Simulation summary

η′-Cu<sub>6</sub>Sn<sub>5</sub>, Cu hopping between interstitial positions, path: the easiest that leads in all three directions; r²SCAN on a learned potential's paths; energy barrier for 3D migration: 1.45 eV